Simulation summary

According to PBE, copper metasilicate (#72) has a ρ of 3.855 g/cm^3, an average distance from each atom to its closest neighbor of 1.702 Å, a cell parameter a of 8.493 Å, a cell parameter along the b axis of 10.18 Å, a lattice constant c of 5.568 Å and a Cu-site bond length averaged over the 4 nearest neighbours of 1.938 Å.
At the PBE level, InBSb2 (R3m) shows a ρ of 5.736 g/cm^3, an average distance from each atom to its closest neighbor of 2.452 Å, a cell parameter a of 4.149 Å, a lattice constant c of 21.51 Å and a B-site bond length averaged over the 4 nearest neighbours of 2.437 Å.